With r2SCAN+rVV10, we obtain for a polar orthorhombic Hf<sub>0.5</sub>Zr<sub>0.5</sub>O<sub>2</sub>(111) thin film (space group Pca2_1) with silver (111) top and bottom electrodes shorted together (6 cation planes thick, ordered alloy, fcc Ag strained to fit the film, abrupt single-domain model, polarization counted from cubic fluorite) (remark: this method missed its lab check; the electrode is strained by up to 6.6%; an electrode reconstructed; includes any change in the interface's bonding) a Φ<sub>n</sub>(P away from electrode) − Φ<sub>n</sub>(P toward electrode) of 0.68 eV, a thick-film-scaled ΔΦ<sub>B</sub> for electrons (P away from electrode − P toward electrode) of 0.97 eV and a screening length λ<sub>eff</sub> of 0.135 angstrom.
With LDA on r2SCAN+rVV10 geometries, we obtain for tetragonal (P4mm) BaTiO<sub>3</sub>(001) sandwiched between RuO<sub>2</sub>-terminated SrRuO<sub>3</sub>(001) electrodes under short-circuit conditions (17 cation planes thick, ending in BaO, cubic perovskite SrRuO3 strained to fit the film, abrupt single-domain model, with Sr in place of all the outermost cations at its top interface, at the top electrode) (remark: the same calculation in r2SCAN+rVV10 missed its lab check; sensitive to spin; a band edge may be pinned at the Fermi level; includes any change in the interface's bonding) a Φ<sub>n</sub>(P away from electrode) − Φ<sub>n</sub>(P toward electrode) of 0.72 eV.